DFT results

Calculations on Rb<sub>3</sub>YCl<sub>6</sub> [R-3c] with DD-r²SCANH with spin-orbit coupling yield a calculated band gap of 8.9 eV.

With PBE0, we obtain for Hf<sub>2</sub>SiO<sub>6</sub> [I-42m] a calculated band gap of 5.5 eV.

With r²SCAN+rVV10, we obtain for SeOCl<sub>2</sub> [P-1] a calculated band gap of 3.2 eV.

Calculations on Pb<sub>2</sub>La<sub>2</sub>O<sub>7</sub> [Imma] with DD-r²SCANH with spin-orbit coupling yield a calculated band gap of 2.0 eV.

Calculations on CsNaSn<sub>2</sub> [P2<sub>1</sub>/c] with r2SCAN yield a calculated band gap of 1.2 eV.

Calculations on K<sub>2</sub>GeSi [C2/c] with HSE06 yield a calculated band gap of 1.5 eV.

With r2SCAN, we obtain for InAl<sub>3</sub>Te<sub>6</sub> [Cm] a calculated band gap of 0.9 eV.

Calculations on KLaS<sub>4</sub> [I-42d] with HSE06 yield a calculated band gap of 3.2 eV.

With HSE06, we obtain for NaLiSiO<sub>3</sub> [Cc] a calculated band gap of 6.3 eV.

With PBEsol, we obtain for U<sub>2</sub>Ni<sub>3</sub>Si [P6<sub>3</sub>/mmc] a calculated band gap of 0.0 eV.

With HSE06, we obtain for Hf<sub>2</sub>Br<sub>6</sub>Cl [C2] a calculated band gap of 1.6 eV.

With HSEsol, we obtain for CsLuSiS4 [P212121] a calculated band gap of 4.0 eV.

Calculations on TiFeAlC [P4/nmm] with HSE06 yield a calculated band gap of 0.0 eV.

With HSE06, we obtain for CsK<sub>2</sub>Lu<sub>3</sub>O<sub>6</sub> [Cmcm] a calculated band gap of 4.9 eV.

Calculations on MgVS<sub>2</sub> [R-3m] with HSE06 yield a calculated band gap of 3.1 eV.

With PBE, we obtain for Li<sub>2</sub>AuTl [Fm-3m] a calculated band gap of 0.0 eV.